Relaxed structures from a DFT study of interstitial Ag at the 90° Shockley partial in Si (Fd-3m)

They can include metastable forms and reference structures, such as a clean host or a free molecule. Learned potentials proposed many of the starting structures, and made any amorphous part.

The defect in the dipole's cell (AgSi576, charge -1), relaxed in r2SCAN:
577
Lattice="18.8602 -18.9094 0.0129 21.0645 18.9094 -0.0214 0 0 15.3992" pbc="T T T"
Si 19.649 -16.15 0.028
Si 21.835 -15.349 0.026
Si 15.07 -12.996 0.019
Si 21.739 -12.992 0.018
Si 17.292 -12.204 0.021
Si 23.923 -12.162 0.015
Si 10.545 -9.863 0.017
Si 17.256 -9.839 0.015
Si 23.894 -9.821 0.009
Si 19.481 -9.055 0.013
Si 19.509 -6.695 0.012
Si 8.259 -5.883 0.012
Si 15.064 -5.898 0.007
Si 21.735 -5.904 0.007
Si 28.33 -5.93 0.019
Si 28.371 -3.584 0.025
Si 8.186 -3.51 0.001
Si 15.164 -3.533 0.006
Si 21.838 -3.546 0.007
Si 3.682 -2.759 0.025
Si 17.435 -2.758 0.004
Si 24.07 -2.753 -0.003
Si 17.738 -0.409 0.012
Si 1.104 0.399 0.048
Si 20.264 2.746 0.004
Si 34.015 2.713 0.016
Si 7.343 2.789 0.005
Si 13.75 2.892 0.017
Si 29.327 3.437 0.035
Si 22.512 3.543 0.002
Si 36.227 3.549 0.01
Si 15.959 3.603 0.006
Si 29.363 5.835 0.018
Si 16.019 5.939 0.008
Si 22.622 5.901 0.002
Si 31.606 6.649 0.001
Si 18.23 6.71 0.001
Si 24.866 6.677 0.002
Si 24.895 9.044 0.002
Si 11.641 9.062 -0.011
Si 18.248 9.056 0.004
Si 13.846 9.827 0.022
Si 20.458 9.844 0
Si 27.129 9.828 0.013
Si 20.423 12.199 0.001
Si 27.104 12.204 0.003
Si 16.015 12.94 -0.012
Si 22.632 12.992 -0.002
Si 22.538 15.351 -0.002
Si 18.1 16.132 -0.008
Si 30.587 -2.855 0.149
Si 3.363 -0.399 0.093
Si 7.632 0.426 0.076
Si 13.819 12.16 0.052
Si 13.352 0.61 0.263
Si 31.131 -0.614 0.66
Si 11.139 0.615 1.257
Si 33.332 -0.606 1.666
Si 11.719 -3.426 1.808
Si 10.583 2.867 1.762
Si 16.325 -16.147 1.948
Si 18.421 -12.99 1.943
Si 25.025 -12.961 1.926
Si 13.893 -12.255 1.941
Si 20.629 -12.2 1.941
Si 13.888 -9.864 1.932
Si 20.591 -9.844 1.935
Si 27.183 -9.82 1.907
Si 16.127 -9.065 1.942
Si 29.401 -9.096 1.924
Si 9.428 -9.04 1.944
Si 22.799 -9.044 1.935
Si 29.392 -6.776 1.929
Si 16.16 -6.689 1.943
Si 22.823 -6.694 1.931
Si 9.433 -6.637 1.933
Si 18.404 -5.91 1.938
Si 25.038 -5.91 1.924
Si 11.684 -5.825 1.872
Si 25.125 -3.558 1.923
Si 18.509 -3.547 1.94
Si 33.739 -2.898 1.928
Si 20.757 -2.753 1.928
Si 14.054 -2.703 1.909
Si 21.038 -0.403 1.912
Si 27.594 -0.428 1.877
Si 23.306 0.391 1.861
Si 37.712 0.402 1.925
Si 23.621 2.74 1.916
Si 4.082 2.758 1.94
Si 16.971 2.754 1.936
Si 32.726 3.388 1.931
Si 19.198 3.545 1.932
Si 25.912 3.491 1.912
Si 6.232 3.606 1.91
Si 12.718 3.728 1.922
Si 32.717 5.803 1.921
Si 19.301 5.901 1.928
Si 25.989 5.867 1.919
Si 12.738 6.036 1.93
Si 14.953 6.738 1.933
Si 21.526 6.695 1.927
Si 8.343 6.766 1.863
Si 28.265 9.029 1.937
Si 14.952 9.067 1.943
Si 21.557 9.054 1.928
Si 17.152 9.848 1.929
Si 23.782 9.844 1.926
Si 17.113 12.191 1.928
Si 23.756 12.209 1.926
Si 19.306 12.987 1.924
Si 25.979 13.007 1.929
Si 19.207 15.338 1.918
Si 21.394 16.141 1.92
Si 21.085 18.501 1.933
Si 18.526 -15.346 1.95
Si 31.586 -6.013 2.017
Si 4.835 -3.536 1.953
Si 27.342 -2.786 1.952
Si 7.059 -2.707 1.96
Si 14.531 -0.376 2.009
Si 4.489 0.412 2.012
Si 16.747 0.4 1.96
Si 30.376 2.647 2.02
Si 28.25 6.631 1.957
Si 31.564 -3.689 2.083
Si 6.8 -0.34 2.114
Si 29.791 0.341 2.304
Si 11.238 -0.343 3.465
Si 34.248 0.338 3.682
Si 9.475 3.682 3.698
Si 26.083 -9.071 3.839
Si 12.772 -9.032 3.849
Si 26.081 -6.743 3.848
Si 12.789 -6.634 3.827
Si 21.834 -3.553 3.85
Si 24.059 -2.76 3.843
Si 10.66 -2.649 3.756
Si 24.282 -0.406 3.82
Si 36.562 -0.416 3.792
Si 26.499 0.371 3.771
Si 33.981 2.705 3.83
Si 13.691 2.781 3.829
Si 22.525 3.538 3.843
Si 36.206 3.531 3.841
Si 22.632 5.901 3.846
Si 9.452 6.006 3.765
Si 24.878 6.681 3.843
Si 24.912 9.057 3.846
Si 27.147 12.252 3.848
Si 22.619 12.984 3.848
Si 22.516 15.34 3.845
Si 18.101 16.145 3.842
Si 19.648 -16.149 3.875
Si 21.834 -15.345 3.874
Si 15.06 -13.012 3.862
Si 21.733 -12.994 3.866
Si 17.284 -12.216 3.865
Si 23.925 -12.196 3.859
Si 10.545 -9.869 3.864
Si 17.255 -9.852 3.862
Si 23.884 -9.853 3.856
Si 19.48 -9.064 3.86
Si 19.51 -6.704 3.857
Si 28.297 -6.042 3.85
Si 15.048 -5.872 3.865
Si 21.733 -5.908 3.855
Si 8.322 -5.803 3.866
Si 28.316 -3.734 3.857
Si 34.807 -3.609 3.883
Si 15.123 -3.496 3.871
Si 8.312 -3.39 3.857
Si 3.653 -2.768 3.869
Si 17.413 -2.745 3.866
Si 3.336 -0.408 3.877
Si 17.72 -0.396 3.92
Si 1.102 0.402 3.856
Si 13.435 0.424 3.902
Si 19.987 0.394 3.87
Si 20.275 2.745 3.854
Si 26.982 2.698 3.873
Si 7.302 2.89 3.861
Si 15.908 3.553 3.857
Si 29.355 5.823 3.912
Si 15.996 5.906 3.858
Si 31.605 6.637 3.854
Si 18.211 6.688 3.852
Si 11.644 6.771 3.851
Si 18.236 9.04 3.851
Si 11.636 9.091 3.857
Si 13.854 9.815 3.876
Si 20.445 9.838 3.852
Si 27.15 9.86 3.854
Si 13.835 12.137 3.906
Si 20.41 12.194 3.85
Si 16.013 12.957 3.862
Si 30.45 -2.87 4.014
Si 29.317 3.424 3.969
Si 7.713 0.601 4.128
Si 29.887 -0.619 4.507
Si 9.915 0.607 5.129
Si 27.679 -0.617 5.516
Si 10.452 2.851 5.631
Si 11.71 -3.435 5.741
Si 33.401 -0.426 5.714
Si 37.687 0.394 5.719
Si 8.356 6.746 5.715
Si 16.295 -16.155 5.793
Si 18.505 -15.359 5.797
Si 18.41 -13 5.794
Si 25.023 -12.947 5.798
Si 13.936 -12.209 5.788
Si 20.619 -12.211 5.791
Si 20.58 -9.856 5.788
Si 13.909 -9.833 5.774
Si 27.189 -9.831 5.759
Si 16.143 -9.051 5.784
Si 22.787 -9.063 5.78
Si 29.395 -9.068 5.792
Si 9.428 -9.045 5.79
Si 16.172 -6.685 5.78
Si 22.804 -6.716 5.781
Si 29.386 -6.746 5.798
Si 9.434 -6.645 5.787
Si 31.591 -6.004 5.838
Si 18.414 -5.91 5.782
Si 25.014 -5.945 5.773
Si 11.679 -5.832 5.765
Si 4.82 -3.553 5.783
Si 18.521 -3.552 5.779
Si 25.07 -3.609 5.774
Si 27.278 -2.899 5.759
Si 20.768 -2.755 5.777
Si 33.688 -2.79 5.785
Si 7.029 -2.71 5.773
Si 14.016 -2.696 5.82
Si 21.053 -0.407 5.787
Si 4.325 0.406 5.825
Si 16.591 0.406 5.846
Si 23.286 0.402 5.766
Si 16.961 2.748 5.785
Si 4.083 2.77 5.786
Si 23.601 2.751 5.778
Si 19.195 3.538 5.776
Si 25.871 3.525 5.778
Si 32.849 3.511 5.786
Si 6.239 3.628 5.803
Si 12.665 3.583 5.756
Si 12.706 5.929 5.763
Si 19.3 5.897 5.776
Si 25.976 5.892 5.778
Si 32.779 5.883 5.775
Si 14.919 6.696 5.784
Si 21.528 6.686 5.772
Si 28.229 6.669 5.806
Si 14.935 9.036 5.799
Si 21.557 9.046 5.773
Si 28.257 9.051 5.786
Si 17.142 9.819 5.778
Si 23.783 9.832 5.772
Si 17.113 12.163 5.776
Si 23.751 12.197 5.769
Si 19.301 12.988 5.774
Si 25.973 12.992 5.772
Si 19.207 15.346 5.771
Si 21.398 16.145 5.772
Si 21.097 18.508 5.752
Si 31.562 -3.681 5.887
Si 6.533 -0.375 5.885
Si 14.269 -0.336 5.948
Si 30.626 2.679 5.876
Si 31.209 0.367 6.145
Si 9.819 -0.373 7.314
Si 26.736 0.33 7.517
Si 10.41 -2.682 7.599
Si 24.428 -0.414 7.633
Si 34.494 0.387 7.608
Si 9.468 3.675 7.59
Si 9.443 5.998 7.642
Si 19.642 -16.152 7.721
Si 21.83 -15.351 7.721
Si 15.069 -12.995 7.72
Si 21.736 -12.995 7.716
Si 17.289 -12.204 7.72
Si 23.92 -12.166 7.713
Si 10.547 -9.86 7.718
Si 17.255 -9.84 7.715
Si 23.889 -9.826 7.709
Si 19.479 -9.057 7.713
Si 12.782 -9.05 7.701
Si 26.096 -9.045 7.684
Si 12.812 -6.667 7.677
Si 19.507 -6.697 7.712
Si 26.108 -6.708 7.698
Si 8.26 -5.883 7.712
Si 15.065 -5.897 7.708
Si 21.731 -5.908 7.707
Si 28.321 -5.944 7.718
Si 28.352 -3.603 7.72
Si 34.79 -3.621 7.692
Si 8.187 -3.51 7.701
Si 15.165 -3.533 7.706
Si 21.834 -3.55 7.707
Si 3.681 -2.759 7.722
Si 17.435 -2.757 7.705
Si 24.063 -2.757 7.697
Si 17.74 -0.409 7.712
Si 36.706 -0.409 7.678
Si 1.092 0.396 7.73
Si 19.974 0.397 7.693
Si 20.266 2.746 7.705
Si 27.017 2.684 7.662
Si 34.007 2.721 7.718
Si 7.343 2.789 7.704
Si 13.75 2.892 7.718
Si 29.32 3.444 7.725
Si 22.514 3.543 7.705
Si 36.222 3.549 7.712
Si 15.96 3.603 7.707
Si 29.366 5.841 7.714
Si 16.019 5.939 7.709
Si 22.623 5.901 7.703
Si 11.647 6.74 7.683
Si 18.23 6.709 7.702
Si 24.867 6.678 7.705
Si 31.608 6.656 7.696
Si 24.896 9.044 7.703
Si 11.64 9.063 7.689
Si 18.248 9.056 7.704
Si 13.845 9.828 7.724
Si 20.458 9.845 7.697
Si 27.13 9.829 7.715
Si 20.422 12.2 7.694
Si 27.105 12.204 7.703
Si 16.01 12.95 7.691
Si 22.631 12.993 7.696
Si 22.537 15.351 7.694
Si 18.092 16.136 7.695
Si 30.563 -2.87 7.84
Si 3.356 -0.4 7.782
Si 7.634 0.427 7.774
Si 13.817 12.162 7.755
Si 13.353 0.61 7.964
Si 31.073 -0.623 8.31
Si 11.14 0.616 8.958
Si 33.316 -0.587 9.366
Si 11.721 -3.426 9.508
Si 10.583 2.867 9.462
Si 16.327 -16.147 9.647
Si 18.526 -15.348 9.648
Si 18.42 -12.992 9.642
Si 25.023 -12.961 9.624
Si 13.906 -12.237 9.644
Si 20.626 -12.204 9.639
Si 13.898 -9.851 9.634
Si 20.586 -9.85 9.635
Si 27.181 -9.821 9.606
Si 16.132 -9.055 9.642
Si 22.792 -9.053 9.635
Si 29.399 -9.096 9.625
Si 9.43 -9.039 9.645
Si 29.388 -6.775 9.631
Si 16.165 -6.683 9.643
Si 22.812 -6.707 9.632
Si 9.435 -6.637 9.632
Si 18.406 -5.906 9.638
Si 25.022 -5.928 9.623
Si 11.685 -5.824 9.571
Si 25.099 -3.584 9.623
Si 18.511 -3.546 9.64
Si 33.72 -2.881 9.638
Si 20.757 -2.753 9.629
Si 27.308 -2.827 9.647
Si 14.055 -2.702 9.61
Si 27.5 -0.483 9.566
Si 21.041 -0.404 9.611
Si 23.305 0.39 9.561
Si 37.727 0.404 9.612
Si 23.626 2.736 9.616
Si 4.078 2.758 9.637
Si 16.975 2.753 9.637
Si 32.727 3.423 9.627
Si 19.201 3.545 9.633
Si 25.916 3.491 9.611
Si 6.229 3.606 9.608
Si 12.717 3.729 9.622
Si 32.735 5.836 9.617
Si 19.303 5.9 9.628
Si 25.995 5.866 9.619
Si 12.737 6.036 9.63
Si 14.952 6.739 9.633
Si 21.527 6.696 9.627
Si 8.341 6.766 9.563
Si 28.269 9.028 9.637
Si 14.952 9.067 9.643
Si 21.558 9.055 9.626
Si 17.152 9.848 9.628
Si 23.783 9.845 9.625
Si 17.113 12.192 9.624
Si 23.756 12.21 9.625
Si 19.309 12.981 9.619
Si 25.98 13.008 9.628
Si 19.215 15.329 9.609
Si 21.398 16.141 9.617
Si 21.093 18.501 9.625
Si 31.581 -6.006 9.718
Si 4.835 -3.535 9.651
Si 7.059 -2.707 9.659
Si 14.535 -0.376 9.709
Si 4.484 0.412 9.705
Si 16.75 0.4 9.661
Si 30.353 2.663 9.72
Si 28.253 6.629 9.657
Si 31.547 -3.68 9.782
Si 6.797 -0.34 9.81
Si 29.67 0.334 9.93
Ag 31.9 0.895 11.071
Si 11.239 -0.343 11.165
Si 34.397 0.34 11.405
Si 9.472 3.683 11.397
Si 26.081 -9.073 11.539
Si 12.774 -9.028 11.548
Si 26.077 -6.746 11.548
Si 12.791 -6.632 11.526
Si 24.053 -2.764 11.545
Si 10.66 -2.649 11.455
Si 24.272 -0.411 11.523
Si 36.679 -0.447 11.516
Si 26.478 0.373 11.474
Si 34.003 2.722 11.532
Si 13.692 2.781 11.528
Si 22.529 3.538 11.541
Si 36.233 3.547 11.545
Si 22.635 5.901 11.545
Si 9.451 6.008 11.465
Si 24.88 6.682 11.54
Si 18.238 9.039 11.549
Si 24.913 9.057 11.544
Si 20.413 12.192 11.548
Si 27.148 12.251 11.547
Si 22.62 12.984 11.547
Si 22.519 15.34 11.544
Si 18.127 16.117 11.543
Si 19.649 -16.148 11.574
Si 21.834 -15.345 11.574
Si 15.071 -12.999 11.564
Si 21.732 -12.995 11.565
Si 17.291 -12.21 11.566
Si 23.924 -12.197 11.56
Si 10.548 -9.867 11.564
Si 23.882 -9.855 11.556
Si 17.259 -9.847 11.561
Si 19.481 -9.062 11.56
Si 19.51 -6.704 11.557
Si 28.293 -6.043 11.553
Si 15.05 -5.87 11.565
Si 21.73 -5.91 11.555
Si 8.322 -5.804 11.565
Si 28.304 -3.736 11.561
Si 21.832 -3.556 11.55
Si 34.816 -3.603 11.576
Si 15.125 -3.495 11.57
Si 8.312 -3.389 11.556
Si 3.655 -2.768 11.567
Si 17.415 -2.745 11.566
Si 3.339 -0.407 11.575
Si 17.725 -0.397 11.621
Si 1.107 0.402 11.552
Si 13.436 0.423 11.601
Si 19.991 0.395 11.569
Si 20.28 2.745 11.553
Si 26.986 2.698 11.569
Si 7.299 2.891 11.559
Si 15.909 3.553 11.556
Si 29.361 5.822 11.611
Si 15.997 5.905 11.557
Si 31.611 6.643 11.554
Si 18.212 6.688 11.551
Si 11.644 6.773 11.551
Si 11.636 9.094 11.557
Si 13.854 9.82 11.575
Si 20.447 9.836 11.551
Si 27.152 9.859 11.553
Si 13.836 12.144 11.605
Si 16.017 12.961 11.558
Si 30.436 -2.865 11.716
Si 29.305 3.429 11.674
Si 7.708 0.601 11.827
Si 29.849 -0.621 12.216
Si 9.912 0.606 12.827
Si 27.645 -0.619 13.226
Si 10.45 2.851 13.329
Si 11.71 -3.435 13.44
Si 33.449 -0.428 13.419
Si 37.74 0.401 13.439
Si 8.357 6.748 13.415
Si 16.311 -16.153 13.495
Si 18.517 -15.357 13.501
Si 18.414 -12.999 13.495
Si 25.023 -12.946 13.498
Si 13.94 -12.204 13.488
Si 20.622 -12.21 13.493
Si 20.58 -9.856 13.488
Si 13.911 -9.83 13.472
Si 27.19 -9.829 13.459
Si 22.787 -9.064 13.481
Si 29.396 -9.064 13.492
Si 9.428 -9.045 13.489
Si 16.144 -9.05 13.484
Si 16.173 -6.685 13.479
Si 22.802 -6.719 13.481
Si 29.389 -6.741 13.499
Si 9.434 -6.645 13.487
Si 31.594 -5.994 13.537
Si 18.414 -5.91 13.481
Si 25.011 -5.949 13.474
Si 11.679 -5.831 13.464
Si 4.819 -3.553 13.483
Si 18.521 -3.553 13.479
Si 25.066 -3.615 13.475
Si 27.273 -2.901 13.466
Si 20.766 -2.756 13.477
Si 33.703 -2.794 13.481
Si 7.028 -2.71 13.473
Si 14.016 -2.696 13.519
Si 21.053 -0.41 13.488
Si 4.322 0.406 13.528
Si 16.591 0.406 13.544
Si 23.284 0.402 13.469
Si 16.962 2.748 13.483
Si 23.601 2.748 13.477
Si 4.082 2.771 13.487
Si 19.196 3.538 13.474
Si 25.871 3.525 13.472
Si 32.862 3.518 13.485
Si 6.239 3.628 13.503
Si 12.664 3.582 13.454
Si 12.706 5.928 13.461
Si 19.3 5.897 13.475
Si 25.978 5.891 13.474
Si 32.785 5.89 13.478
Si 14.918 6.695 13.482
Si 21.528 6.687 13.47
Si 28.231 6.666 13.505
Si 14.936 9.036 13.496
Si 21.558 9.047 13.473
Si 28.26 9.05 13.486
Si 17.144 9.817 13.475
Si 23.783 9.832 13.471
Si 17.117 12.16 13.471
Si 23.751 12.197 13.469
Si 19.307 12.978 13.476
Si 25.972 12.992 13.471
Si 19.221 15.331 13.477
Si 21.406 16.144 13.473
Si 21.132 18.51 13.466
Si 31.569 -3.669 13.584
Si 6.53 -0.375 13.586
Si 14.27 -0.336 13.646
Si 30.636 2.674 13.575
Si 31.223 0.36 13.855
Si 9.817 -0.373 15.013
Si 26.747 0.337 15.239
Si 10.409 -2.682 15.298
Si 24.433 -0.409 15.335
Si 34.52 0.378 15.318
Si 9.468 3.674 15.289
Si 9.443 5.997 15.342
Si 12.781 -9.052 15.399
Si 26.101 -9.038 15.385
Si 12.811 -6.668 15.377
Si 26.117 -6.699 15.398
Si 34.802 -3.635 15.385
Si 36.729 -0.412 15.373
Si 19.972 0.397 15.392
Si 27.019 2.694 15.361
Si 11.648 6.739 15.382
